DFT results

| compound | case | theory | smallest of the three boron vibration frequencies in the rigid-lattice approximation [1/cm] | frequency ν of the second stiffest of the three localized B modes with the host held fixed [1/cm] | frozen-host frequency of the hardest of the three vibrational modes of the boron atom [1/cm] |
|---|---|---|---|---|---|
| B absorbed interstitially just under the (110) surface of W | 1.8 B atoms/nm², lowest-energy site 2.15–4.3 Å below the surface | rev-vdW-DF2 | 616 | 632 | 993 |